Calculated properties

DD-PBE0 on HSE06 geometries gives Hf on Al's site next to interstitial N in wurtzite AlN in P63mc (charge +1, spin 1/2, about C1 symmetry, nucleus: N with 4 Al at 1.86 to 1.90 Å, 3.68 Å from the atom with the most spin, mean of 2 alike) an a_iso(¹⁴N) of 6.09 MHz, an axial part b of the ¹⁴N hyperfine interaction (A∥ = a_iso + 2b) of 1.64 MHz, a CQ(¹⁴N) of -0.44 MHz and a spin density integrated over the atom's Voronoi cell of 0.029 electrons.